Computed values

With PBE0-D3(BJ)//ωB97X-D3(BJ), we obtain for the gas-phase dissociative ionization e⁻ + BH2(CO) → BH(CO)⁺ + H + 2 e⁻ (remark: not checked against measurements) a 0 K thermochemical limit for the reaction of 13.09 eV. With PBE0-D3(BJ)//ωB97X-D3(BJ), we obtain for the gas-phase silylation MoO2(acac)2 + Si2H6 → MoO2(SiH3)(acac) + SiH3OC(CH3)(CHC(CH3)(O)) (acac: acetylacetonate) (remark: not checked against measurements; part of the path wasn't followed, so the barrier may be higher) a ΔH‡ (298 K, singlet path, vs. separated reactants) of 162.7 kJ mol⁻¹. Calculations on an O atom (bonded to 1 Ga and 3 Zn; 2.85 Å from the defect) at interstitial H (charge +1; as a hydroxyl; nearest metals Zn at 2.4 Å, Zn at 2.4 Å, Zn at 2.6 Å, Zn at 2.8 Å and Zn at 2.8 Å) in amorphous Ga-Zn-O with Ga:Zn = 1:5 with r²SCAN (remark: not checked against measurements; a learned potential made the glass; includes a lasting rearrangement of the glass; without the cell's charged background, about 0.2 eV higher per unit of positive charge; with the core hole its sign may differ) yield an O 1s binding energy shift without final-state effects, relative to the O average in the defect-free film of -0.18 eV and a ΔE_B(O 1s, initial state) with respect to the same site in the defect-free cell of -0.02 eV. Calculations on the gas-phase ion-pair formation e⁻ + SnH3(NHMe) → SnH3⁻ + NHMe⁺ (rearranged) + e⁻ with B2GP-PLYP-D3(BJ)//ωB97X-D3(BJ) (remark: not checked against measurements) yield a 0 K thermochemical limit for the reaction of 6.96 eV. With HSE06-D3(BJ)//r²SCAN+rVV10, we obtain for the reaction O-H* + Ru(EtCp)2 → O-Ru(EtCp)* + EtCpH (Ru(EtCp)2 = bis(ethylcyclopentadienyl)ruthenium) at a full inhibitor layer of aniline (bound by aniline + OH* → C6H6N* + H2O; 3.6 per nm²) on wurtzite-structure (B4) CoO(0001) with 5.7 bridging OH per nm², standing in for the native oxide of cobalt (slab cell with a surface area of 1.40 nm²) (remark: not checked against measurements; other bonds change too) a reaction energy to the adsorbed products, relative to the separated reactants of 1.63 eV and a reaction energy including product desorption, relative to the separated reactants of 1.77 eV. With ωB97X-D3(BJ), we obtain for the gas-phase abstraction Pt(MeCp)(CH3)3 + CH3 → Pt(MeCp)(CH2)(CH3)2 + CH4 a reaction entropy ΔS_r (298 K, 1 bar) of -4.2 J/(mol K) and a zero-point energy correction to the reaction enthalpy of 3.1 kJ mol⁻¹. With harmonic transition-state theory on RPBE//rev-vdW-DF2, we obtain for the reaction IrF* + H* → Ir* + HF* on Si-terminated IrSi(011) (axes b < a < c) (remark: the saddle is only one stage's, and another may be higher; DFT didn't follow the whole path) a lg(k_f/s⁻¹) at 200 °C, site-normalised, unit coverages of 4.7, a lg(k_f/s⁻¹) at 300 °C, site-normalised, unit coverages of 6.0, a lg(k_f/s⁻¹) at 400 °C, site-normalised, unit coverages of 7.0 and a log10 of the reverse rate coefficient in s⁻¹ per surface site at 300 °C, for unit coverages of the reacting species of 10.4. With transition-state theory with Eckart tunneling on PW6B95-D3(BJ)//ωB97X-D3(BJ), we obtain for the gas-phase abstraction GeCl2 + H → GeCl + HCl (remark: overstated, as the saddle lies below the reactants; the pair may be trapped as a complex) a log10 k_HPL at 100 °C (k in cm³/molecule/s) of -8.9, a log10 k_HPL at 200 °C (k in cm³/molecule/s) of -9.1, a log10 k_HPL at 300 °C (k in cm³/molecule/s) of -9.3 and a log10 k_HPL at 400 °C (k in cm³/molecule/s) of -9.4. With rev-vdW-DF2, we obtain for cyclo-CCHCHCHCH_ads at the Ru(10-11) surface an adsorbate net charge from Bader charge analysis of -0.68 e, a work function shift on adsorption at 1 adsorbate per 0.93 nm² of -0.62 eV and a largest harmonic frequency of the adsorbed species of 3072 1/cm. With LAK on r²SCAN geometries, we obtain for a Zn atom (bonded to 4 O; 3.22 Å from the defect) at an O vacancy (charge 0; the missing O was bonded to 1 In and 3 Zn; nearest metals Zn at 1.7 Å, In at 1.9 Å, Zn at 2.1 Å, Zn at 2.4 Å and Zn at 3.2 Å) in amorphous In-Zn-O with In:Zn = 1:3 (remark: such values missed their lab check; a learned potential made the glass; it may ionize in a larger cell) a ⁶⁷Zn NQCC (C_Q) of -21.1 MHz. With r²SCAN+rVV10, we obtain for a free-standing (100) film of 6 cation layers cut from β (C2/m) Ga2O3 (indexed on a 12.2 × 3.0 × 5.8 Å cell, 2×1 cell, with 2 × (O replaced by 2 F) on each face per 35 Å² cell) (remark: not checked against measurements) a ⟨d(F–cation)⟩ for surface F bound to 1 cation of 1.74 Å, an average Bader charge q(F) at surface sites with 1 nearest-neighbour cation of -0.70 e, an average bond length of 2-fold coordinated surface F of 1.92 Å, an average Bader charge of 2-fold coordinated surface F of -0.75 e, an average bond length of 3-fold coordinated surface O of 1.85 Å and an average Bader charge of 3-fold coordinated surface O of -1.27 e. Calculations on tetragonal (P4mm) BaTiO₃(001) sandwiched between SrO-terminated SrRuO₃(001) electrodes under short-circuit conditions (TiO₂-terminated film of 17 cation planes under -1% biaxial strain, cubic perovskite SrRuO₃ electrodes coherently strained to the film, sharp interfaces, monodomain) with TASK on r²SCAN+rVV10 geometries (remark: the same calculation in r2SCAN+rVV10 missed its lab check; sensitive to spin; a band edge is near the Fermi level in r2SCAN+rVV10, so carriers may spill into the film; includes any change in the interface's bonding) yield a Δφ_Bn on switching P from pointing toward the electrode to pointing away from it of 1.10 eV. With optB88-vdW//rev-vdW-DF2, we obtain for CH₃N(CH₂)CH₂CN(CH)CH₃(ads) on CoAl(110) with Al/Co termination (remark: the same calculation in rev-vdW-DF2 missed its lab check) a ΔE_form with CH₄, NH₃ and H₂ gases as the energy reference of 5.88 eV. Calculations on the reaction [C6H6N]* + Mo(NtBu)2(NMe2)2 → NMe2* + [C6H6N]Mo(NtBu)2(NMe2) (Mo(NtBu)2(NMe2)2 = bis(tert-butylimido)bis(dimethylamido)molybdenum) at a full inhibitor layer of aniline (bound by aniline + OH* → C6H6N* + H2O; 4.5 per nm²) on amorphous Al2O3 with 7.2 OH per nm² (1.11 nm² cell) with optB88-vdW//r²SCAN+rVV10 (remark: not checked against measurements; a higher saddle may lie on the way; a surface atom is drawn up, over an unknown barrier; an inhibitor lifts off the surface, over an unknown barrier; from a constrained structure, not a true saddle; includes a rearrangement of the surface; one patch of a glass that a learned potential made; the slab has a lower form; the top may be a constrained point on the way into the layer) yield a saddle-point energy relative to the isolated reactants of 2.04 eV. Calculations on the reaction SiCl2CH3* → CH3* + SiCl2* on Si-terminated tetragonal WSi2(112) with rev-vdW-DF2 (remark: not checked against measurements) yield an energy change of the surface reaction, each species adsorbed on its own of -0.22 eV. Calculations on interstitial As at the Σ7 (321)[-111] symmetric tilt grain boundary in diamond-cubic Si (charge 0, one solute atom per 1.66 nm²) with r²SCAN (remark: not checked against measurements) yield a solute binding energy at the most stable site relative to an interstitial site in bulk Si, negative if bound of -3.53 eV. With RPBE, we obtain for Pt₂Si (No. 139) (remark: not checked against measurements) an E_f(Schottky) per formula unit, defects at infinite separation of 3.14 eV, an antisite defect pair formation energy in the dilute limit, without binding energy of 5.22 eV, an E_FP(Pt) for a non-interacting vacancy and interstitial of 3.61 eV and an E_FP(Si) for a non-interacting vacancy and interstitial of 3.81 eV. Calculations on gaseous WF6⁺ (doublet, cation of: tungsten hexafluoride) with ωB97X-D3(BJ) yield a shortest centre–ligand W–F bond distance of 1.767 Å, a maximum W–F distance (central atom to ligand) of 2.469 Å, a narrowest F–W–F angle of 73 ° and a ∠(F–W–F)_max of 180 °. With r²SCAN, we obtain for interstitial F in wurtzite GaN (P63mc) (charge -1, C3v symmetry, atom: the defect's F, with 3 Ga and 6 N as neighbours) (remark: further local modes may be missing) an on-site force constant along the stiffest axis (all other atoms fixed) of 16.4 eV/Å², an on-site force constant along the intermediate principal axis (all other atoms fixed) of 16.3 eV/Å² and an on-site force constant along the softest direction (all other atoms fixed) of 12.1 eV/Å². Calculations on the gas-phase dissociation Y(EtCp)2⁺ (rearranged) → Y(EtCp)⁺ (rearranged) + EtCp with ωB97M-V//ωB97X-D3(BJ) (remark: not checked against measurements) yield a dissociation energy D_0 of 5.17 eV. With HSE, we obtain for an O atom (bonded to 2 Al at 1.82 to 1.83 Å and 1 Ga at 1.90 Å; 0.9 Å into the amorphous Al2SiO5 from the interface at the Ga face (0001) of GaN) in a stack of Al2SiO5 on GaN(0001) (remark: one small model of the interface) a q_O (IAO, ground state) of -0.84 e. With HSE, we obtain for interstitial C in 3C-SiC (F-43m) (3C polytype, charge 0, spin 1, about D2d symmetry, nucleus: C with 1 C at 1.37 Å and 2 Si at 1.78 Å, part of the defect and with the most spin, mean of 2 alike) an isotropic HFCC for ¹³C of 19.1 MHz, an anisotropic ¹³C HFC A_aniso (A∥ = A_iso + 2A_aniso) of 27.5 MHz, a site spin magnetisation (Voronoi-cell integration) of 0.690 electrons, a N_s↑ − N_s↓ in the atom's PAW sphere of 0.018 electrons and a PAW-sphere p spin population of the atom of 0.366 electrons. Calculations on SiI3OCH(CH3)2 adsorbed on Si-terminated C49-TiSi2(021) (axes a < c < b) with rev-vdW-DF2 (remark: this method missed its lab check) yield a chemisorption or physisorption energy (negative if bound) of -0.81 eV and an E_form relative to CH₄, H₂O, SiH₄, HI and H₂ gases of -1.64 eV. Calculations on a free-standing 1.5 nm diameter [0001] nanowire of Os (No. 194) (54 atoms per unit cell, T = 300 K, transport along the wire axis) with PBEsol on rescaled r²SCAN geometries (remark: not checked against measurements; functionals differ widely on its moments; the k-mesh may miscount a channel) yield a ballistic conductance of 21.1 G₀, a ballistic conductance per unit area of 0.936 ×10¹⁵ S/m², a Sharvin conductance per unit area relative to the bulk value of 0.648, a conductivity ratio σ/σ_bulk assuming equal, constant relaxation times of 0.232 and a percentage of ballistic conductance carried by majority-spin electrons of 47 %.